r2SCAN+rVV10 gives the Pt<sub>3</sub>Sn(111)/Mg<sub>2</sub>SiO<sub>4</sub>(100) (olivine structure) interface (remark: this method failed a lab check: a work of adhesion's change between two substrates) a work of separation (WoS) of 1.14 J/m2, a work of adhesion W<sub>ad</sub> (at most 2γ_metal) of 1.14 J/m2 and a wetting angle of 109 °. r2SCAN+rVV10 gives orthorhombic Bi<sub>2</sub>SiO<sub>5</sub>(110) on a cubic SrTiO<sub>3</sub>(110) substrate a work of interfacial separation of 1.16 J/m2, a smallest cross-interface atomic separation of 2.10 angstrom and an interface dipole of -1.08 eV. r2SCAN+rVV10 gives tetragonal RuO<sub>2</sub>(110) on a trigonal Ge<sub>2</sub>Sb<sub>2</sub>Te<sub>5</sub>(0001) substrate (remark: this method failed a lab check: work of separation) a work of interfacial separation of 0.49 J/m2. r2SCAN+rVV10 gives tetragonal CdSnP<sub>2</sub>(110) on a tetragonal CdGeAs<sub>2</sub>(110) substrate a work of separation (WoS) of 1.55 J/m2, a min. cross-interface atomic distance of 2.33 angstrom and an interface dipole of 0.08 eV. r2SCAN+rVV10 gives rhombohedral Ba<sub>2</sub>NF(0001) on a trigonal SrMg<sub>2</sub>N<sub>2</sub>(0001) substrate a work of interfacial separation of 0.59 J/m2, a smallest cross-interface atomic separation of 1.95 angstrom and an interface dipole of -0.77 eV. r2SCAN+rVV10 gives monoclinic Cs<sub>2</sub>PaF<sub>7</sub>(001) on a cubic C(100) substrate a work of interfacial separation of 0.31 J/m2, a smallest cross-interface atomic separation of 2.63 angstrom and an interface dipole of -0.52 eV. r2SCAN+rVV10 gives trigonal PtS<sub>2</sub>(0001) on a rhombohedral InF<sub>3</sub>(0001) substrate a work of interfacial separation of 0.14 J/m2, a smallest cross-interface atomic separation of 2.84 angstrom and an interface dipole of -0.21 eV. r2SCAN+rVV10 predicts that tetragonal TiAl<sub>3</sub>(112) on a cubic Na(110) substrate has a work of interfacial separation of 1.02 J/m2, a smallest cross-interface atomic separation of 2.94 angstrom and a V<sub>CPD</sub> of 1.27 eV.